r2SCAN+U+rVV10 gives AgCuCl4 (C2/c) a formation energy relative to the convex hull of 8 meV per atom and a crystal density of 3.76 g/cc.